| formula | system | functional | remark | log10 of the uptake rate on NiSi(010) over that on SiOCH (150 °C) |
|---|---|---|---|---|
| bare NiSi(010), in the setting Pnma, whose b is the shortest axis versus methylated amorphous SiO2 (a model of SiOCH), with 2.8 Si-CH3 and 1.4 OH per nm² | initial uptake of tricarbonyl(2,3-dimethylbutadiene)ruthenium with no inhibitor, precursor at 10 Pa | transition-state theory on optB88-vdW//r2SCAN+rVV10 (no better than guessing on published processes) | r2SCAN+rVV10 missed its lab check on sticking probabilities; first steps on ideal surfaces, not a film's selectivity; one patch of a glass that a learned potential made; the slab has a lower form; the slab may have a lower form; this approach missed its lab check on selectivity; uptake on SiOCH may be too low | 10.5 |